Computed values

strontium yttrium gold selenide (SrYAuSe3) (Pnma, #62) by r2SCAN+rVV10 => nearest neighbours (Au–Se) 2.56 Å, nearest neighbours (Y–Se) 2.90 Å, nearest neighbours (Sr–Se) 3.10 Å
CoCrTe4 (P2/m) by r2SCAN+rVV10 => nearest neighbours (Co–Te) 2.55 Å, nearest neighbours (Cr–Te) 2.68 Å
AgHgSbSe2 (P21/m, #11) by r2SCAN+rVV10 => nearest neighbours (Sb–Se) 2.56 Å, nearest neighbours (Ag–Se) 2.72 Å, nearest neighbours (Ag–Hg) 2.77 Å
Bi2Ge3O9 (P63/m, #176) by r2SCAN => nearest neighbours (Ge–O) 1.73 Å, nearest neighbours (Bi–O) 2.15 Å
cubic SrMn7O12 by r2SCAN+U => nearest neighbours (Mn–O) 1.93 Å, nearest neighbours (Sr–O) 2.67 Å
Sc2ZrO (P63/mmc) by r2SCAN => nearest neighbours (Sc–O) 2.25 Å, nearest neighbours (Zr–Zr) 3.18 Å
chalcopyrite ZnSnAs2 (I-42d) by r2SCAN+rVV10 => nearest neighbours (Zn–As) 2.45 Å, nearest neighbours (Sn–As) 2.61 Å
copper manganese chloride (CuMnCl4) (P2/m, #10) by r2SCAN+U+rVV10 => nearest neighbours (Cu–Cl) 2.34 Å, nearest neighbours (Mn–Cl) 2.46 Å